Calculated properties

## NbAs (I41md), +1.8% shear strain between [100] and [001]
PET-MAD-S 1.6 (machine-learned potential) results
lowest zone-centre optic mode frequency (negative when imaginary): 146.4 cm^-1